Simulation summary

crystal  theory  remark  activation enthalpy at 298 K (from separated reactants, doublet path) [kJ/mol]
abstraction RhH(CO)₄(g) + H(g) → Rh(CO)₄(g) + H₂(g)  CCSD(T)//ωB97X-D3(BJ)  the same calculation in ωB97M-V missed its lab check on activation energies; its basis overbinds saddles with such heavy atoms, so the barrier is probably too low  -1.0